First-principles data

1. Mn2CrTi2N5 [Cm, monoclinic]: r2SCAN+rVV10 calculated direct band gap 0.79 eV
2. CsRb2Au3Bi2 [R3m, rhombohedral]: r2SCAN+rVV10 formation energy from the elements -0.41 eV atom⁻¹
3. dilithium peroxide (Li2O2) [P-6m2, hexagonal]: DFT-r2SCAN magnetic moment 0.00 μ_B/atom
4. FeNiSi2 [P21]: DFT-r2SCAN formation energy from the elements -0.38 eV atom⁻¹